Compound; System; Theory; Remark; Result
amorphous Al2O3 surface with an OH density of 7.2 nm⁻²; "tetrakis(dimethylamido)hafnium adsorbed on a full inhibitor layer of bis(dimethylamino)dimethylsilane (bound by SiMe2(NMe2)2 + H* → SiC4H12N* + C2H7N; 1.8 per nm²), 1.11 nm² supercell"; transition-state theory on optB88-vdW//r²SCAN+rVV10; "not checked against measurements; one patch of a glass that a learned potential made; the slab has a lower form; with estimated vibrations"; "log10 k_des (k_des in s⁻¹) for desorption of the intact molecule at 150 °C 10.2; log10 k_des (k_des in s⁻¹) for desorption of the intact molecule at 250 °C 11.9; log10 k_des (k_des in s⁻¹) for desorption of the intact molecule at 350 °C 13.1"
amorphous SiO2 with 4.1 OH per nm²; "H2 adsorbed on a full inhibitor layer of (dimethylamino)trimethylsilane (bound by SiMe3(NMe2) + H* → SiC3H9* + C2H7N; 2.8 per nm²), 1.45 nm² cell"; transition-state theory on HSE06-D3(BJ)//r²SCAN+rVV10; "r2SCAN+rVV10 missed its lab check on layers' densities and losses; one patch of a glass that a learned potential made; the slab has a lower form"; "log10 k_des (k_des in s⁻¹) for desorption of the intact molecule at 150 °C 11.7; log10 k_des (k_des in s⁻¹) for desorption of the intact molecule at 250 °C 11.6; log10 k_des (k_des in s⁻¹) for desorption of the intact molecule at 350 °C 11.5; log10 k_des (k_des in s⁻¹) for desorption of the intact molecule at 450 °C 11.5"
bare Ru(0001) slab; "tricarbonyl(2,3-dimethylbutadiene)ruthenium adsorbed on a full inhibitor layer of butanethiol (bound by BuSH → C4H9S* + ½ H2; 5.7 per nm²), 1.57 nm² supercell"; transition-state theory on optB88-vdW//r²SCAN+rVV10; "not checked against measurements; with estimated vibrations"; log10 k_des (k_des in s⁻¹) for desorption of the intact molecule at 150 °C 12.2
bare W(110) slab; "bis(ethylbenzene)molybdenum adsorbed on a full inhibitor layer of butanal (bound by butanal → C4H7O* + ½ H2; 4.0 per nm²), 1.48 nm² supercell"; transition-state theory on rev-vdW-DF2//r²SCAN+rVV10; "not checked against measurements; with estimated vibrations"; log10 k_des (k_des in s⁻¹) for desorption of the intact molecule at 150 °C 11.8